First-principles data

ethanethiol adsorbed on clean Ni(100), molecularly adsorbed at 1.04 per nm² / vdW-DF2 (remark: at best metastable, as a reacted form is lower in r2SCAN+rVV10) / shortest adsorbate–surface S–Ni distance: 2.24 Å